Computed values

According to DFT (PBEsol), strontium platinum phosphide (SrPt3P) [P4mm] has a theoretical electronic band gap of 0.00 eV. When SrPt3P (P4/nmm) is measured, the band gap is 0 eV (a metal, no gap).
At the HSE06 hybrid DFT level, GaAlB2N4 [R3m] (at 20 GPa) shows a theoretical electronic band gap of 3.91 eV.
According to DFT (PBEsol), SrMg2H6 [P4/mmm] (at 4 GPa) has a theoretical electronic band gap of 2.45 eV.
At the HSE06 hybrid DFT level, B8 aluminum arsenide (+2.4% biaxial strain in the (0001) plane) shows a theoretical electronic band gap of 0.00 eV. Experiment gives unstrained AlAs (F-43m) a band gap of 2.2 eV (0 K).
At the HSE06 hybrid DFT level, scandium gallium nitride (ScGa5N6) [P-4m2] shows a theoretical electronic band gap of 3.00 eV.
According to HSE06 hybrid DFT, mercury thallium lead bromide (HgTl2PbBr4) [C2/m] (-2.25% biaxial strain in the (010) plane, other dimensions held) has a theoretical electronic band gap of 2.24 eV.
According to MVS, intermetallic Ru4PtNi [Cmmm] (on the lattice of Fe4PtNi) has a theoretical electronic band gap of 0.00 eV.
At the PBEsol0 level, CuAgZnSiSTe3 [P1] shows a theoretical electronic band gap of 1.71 eV.
According to HSE06 hybrid DFT, bismuth oxyselenide (Bi2O2Se) [I4/mmm] (at 5 GPa) has a theoretical electronic band gap of 1.29 eV.
At the HSE06 hybrid DFT level, BaRu2S4O2 [C2] (remark: doubtful) shows a theoretical electronic band gap of 0.54 eV.
At the HSE03 level, tungsten titanium molybdenum selenide (W2TiMoSe8) [Pmm2] shows a theoretical electronic band gap of 0.00 eV.
At the HSE06 hybrid DFT level, RbLiTeF6 [P312] shows a theoretical electronic band gap of 5.12 eV.
According to MN12-SX, CsSbS2 [R3m] has a theoretical electronic band gap of 1.39 eV.
At the HISS level, tin arsenide (SnAs) [C2/m] shows a theoretical electronic band gap of 0.71 eV.
At the HSE06 hybrid DFT level, intermetallic TaNbCo3Ag [R3m] (on the lattice of TaNbCo3Cu) shows a theoretical electronic band gap of 0.00 eV.
According to r2SCAN meta-GGA, intermetallic Ru7Al [P-6m2] has a theoretical electronic band gap of 0.00 eV.
According to DFT (PBEsol), Mg2SiTeSe3 [Cm] has a theoretical electronic band gap of 2.28 eV.
At the evGW0@r²SCAN level, Na2ScO6Cl [R-3] shows a theoretical electronic band gap of 4.17 eV.
At the HSE06 hybrid DFT level, scandium indium aluminum nitride (ScIn3AlN5) [R3m] (+1% uniaxial strain along [1-100]) shows a theoretical electronic band gap of 1.45 eV.
At the revTPSS level, Zr3S2Se4 [P3m1] shows a theoretical electronic band gap of 0.39 eV.
At the HSE06 hybrid DFT level, BaPb3O4 [I4mm] (+1.5% uniaxial strain along [100]) shows a theoretical electronic band gap of 2.74 eV.
According to HSE06 hybrid DFT, tungsten tantalum carbide (W3Ta2C5) [P-6m2] (on the lattice of W3Mo2C5) has a theoretical electronic band gap of 0.00 eV.
According to HSE06 hybrid DFT, magnesium tin arsenide (MgSn2As2) [C2/m] has a theoretical electronic band gap of 0.00 eV.
At the vdW-DF level, magnesium lanthanum niobium oxide (Mg2LaNbO6) [I4/m] shows a theoretical electronic band gap of 1.58 eV.